Compound  System  Functional  Remark  A_iso(²⁹Si) [MHz]  b(²⁹Si) (A∥ = a + 2b) [MHz]
c-silicon  tin-chromium pair (Sn_Si–Cr_i), charge +1, spin 5/2, about C2v symmetry, nucleus: Si with 4 Si at 2.33 to 2.42 Å and 1 Cr at 2.48 Å, 2.48 Å from the atom with the most spin, mean of 2 alike  HSE06  the isotropic part lacks core polarization  7.91  0.65
4H-silicon carbide  gallium-magnesium pair (GaSi–MgSi), 4H polytype, charge 0, spin 3/2, on the hexagonal site of Si and the quasi-cubic site of Si, about Cs symmetry, nucleus: Si with 4 C at 1.82 to 1.89 Å, 1.82 Å from the atom with the most spin, mean of 2 alike  r2SCAN on HSE06 geometries  the isotropic part lacks core polarization  10.1  -0.39